DFT results

Crystal	Functional	Remark	Result
one He atom on free-standing monolayer 1H-MoS2 with a vacancy of one Mo and all its six S neighbours	HSE06-D3(BJ) on r2SCAN+rVV10 geometries	r2SCAN+rVV10 missed its lab check on the few such cases measured; the empty opening is metastable; partly strain, at r2SCAN+rVV10's lattice constant	energy relative to the free gas (at the transition state for passing through) 0.23 eV; barrier to pass through the sheet from its physisorption well 0.25 eV
one Ar atom on free-standing monolayer 1H-MoS2 with a vacancy of one Mo and three of its S neighbours (cut from the upper face)	r2SCAN+rVV10	r2SCAN+rVV10 missed its lab check on the few such cases measured; the defect has reconstructed, with an atom moved to another site	energy relative to the free gas (at the transition state for passing through) 4.04 eV; adsorption energy (in its physisorption well on the upper side, negative if bound) -0.115 eV; energy relative to the free gas (in its well within the opening) -0.149 eV; adsorption energy (in its physisorption well on the way out below, negative if bound) -0.164 eV; barrier to pass through the sheet from its physisorption well on the upper side 4.16 eV; barrier from its well within the opening to the highest point of its way through 4.19 eV